Task: estimate the DFT (PBEsol) result for O diffusion along the Σ5 (001) twist grain boundary in bcc Mo (remark: the same calculation in r2SCAN missed its lab check).
Answer: energy barrier for interstitial oxygen migration parallel to [310] 1.02 eV and energy barrier for interstitial oxygen migration parallel to [-130] 1.02 eV

Task: estimate the RPBE result for O diffusion along the Σ5(210)[001] symmetric tilt GB in bcc Nb (remark: the same calculation in r2SCAN missed its lab check).
Answer: energy barrier for interstitial oxygen migration parallel to [001] 0.95 eV and energy barrier for interstitial oxygen migration parallel to [1-20] 1.41 eV

Q: What does RPBE give for O diffusion along the Σ7 (111) twist grain boundary in fcc Cu (remark: the same calculation in r2SCAN missed its lab check)?
A: The energy barrier for interstitial oxygen migration parallel to [3-2-1] is 0.76 eV and the energy barrier for interstitial oxygen migration parallel to [14-5] is 0.76 eV.

Q: What does r2SCAN meta-GGA give for O diffusion along the coincidence interface of Mo(110) with N-terminated wurtzite AlN(000-1) (6:5 coincidence cell, rotation angle 19.5°, AlN strained by 1.4% and -0.6%) (remark: this method missed its lab check; an idealized interface)?
A: The energy barrier for interstitial oxygen migration parallel to [-111] is 1.88 eV and the energy barrier for interstitial oxygen migration parallel to [1-12] is 1.88 eV.